| formula | symmetry | functional | bulk elastic modulus [GPa] |
|---|---|---|---|
| Th2As3S | P21/m | r²SCAN | 102 |